DFT results

1. Cu2AuIn4 [R-3m]: r2SCAN meta-GGA hyperbolic bandwidth 0.00 eV, mean imaginary dielectric constant ε₂ due to interband transitions at wavelengths of 800 to 2500 nm 47
2. CaLaIn6 [P4/mmm]: r2SCAN meta-GGA hyperbolic bandwidth 0.00 eV, mean imaginary dielectric constant ε₂ due to interband transitions at wavelengths of 800 to 2500 nm 52
3. ζ-Ti4N3: r2SCAN meta-GGA hyperbolic bandwidth 0.00 eV, mean imaginary dielectric constant ε₂ due to interband transitions at wavelengths of 800 to 2500 nm 47
4. BaSn5 [P6/mmm]: r2SCAN meta-GGA hyperbolic bandwidth 0.56 eV, mean imaginary dielectric constant ε₂ due to interband transitions at wavelengths of 800 to 2500 nm 46
5. Ca3NiCu8 [R-3m]: r2SCAN meta-GGA hyperbolic bandwidth 0.00 eV, mean imaginary dielectric constant ε₂ due to interband transitions at wavelengths of 800 to 2500 nm 38
6. RuIr5 [Cmmm]: r2SCAN meta-GGA hyperbolic bandwidth 0.00 eV, mean imaginary dielectric constant ε₂ due to interband transitions at wavelengths of 800 to 2500 nm 51
7. Zr5AsP4 [Immm]: r2SCAN meta-GGA hyperbolic bandwidth 0.00 eV, mean imaginary dielectric constant ε₂ due to interband transitions at wavelengths of 800 to 2500 nm 18
8. Sr2Ag3Zn2 [C2/m]: r2SCAN meta-GGA hyperbolic bandwidth 0.00 eV, mean imaginary dielectric constant ε₂ due to interband transitions at wavelengths of 800 to 2500 nm 34
9. Ca3Pt3Cu [Cmcm]: r2SCAN meta-GGA hyperbolic bandwidth 0.00 eV, mean imaginary dielectric constant ε₂ due to interband transitions at wavelengths of 800 to 2500 nm 24
10. Ca6MgIn [I4/mmm]: r2SCAN meta-GGA hyperbolic bandwidth 0.00 eV, mean imaginary dielectric constant ε₂ due to interband transitions at wavelengths of 800 to 2500 nm 29
11. Ca2Zn5In [Cmcm]: r2SCAN meta-GGA hyperbolic bandwidth 0.00 eV, mean imaginary dielectric constant ε₂ due to interband transitions at wavelengths of 800 to 2500 nm 49
12. Mg2Pt5Sb [Pbam]: r2SCAN meta-GGA hyperbolic bandwidth 0.00 eV, mean imaginary dielectric constant ε₂ due to interband transitions at wavelengths of 800 to 2500 nm 39
13. Ba2NiRhIn6 [R-3m]: r2SCAN meta-GGA hyperbolic bandwidth 0.00 eV, mean imaginary dielectric constant ε₂ due to interband transitions at wavelengths of 800 to 2500 nm 37
14. Ru4Ga3Sn [P4/mmm]: r2SCAN meta-GGA hyperbolic bandwidth 0.00 eV, mean imaginary dielectric constant ε₂ due to interband transitions at wavelengths of 800 to 2500 nm 6.2
15. BaMg3Au2 [P6/mmm]: r2SCAN meta-GGA hyperbolic bandwidth 0.00 eV, mean imaginary dielectric constant ε₂ due to interband transitions at wavelengths of 800 to 2500 nm 50
16. SrPtAs2 [Cmcm]: r2SCAN meta-GGA hyperbolic bandwidth 0.00 eV, mean imaginary dielectric constant ε₂ due to interband transitions at wavelengths of 800 to 2500 nm 28